Simulation summary

BLYP gives IrCuIn4 (P4/mmm) a near-Fermi-level density of states (DOS, window half-width ≈ 0.2 eV) of 0.527 states/eV per atom.

r2SCAN predicts that AuPd2Sn (P4/mmm) (on the lattice of AuAg2Sn) has a basal-plane ρλ of 14.88 10⁻¹⁶ Ω m² and a c-axis resistivity–mean free path product of 9.028 10⁻¹⁶ Ω m².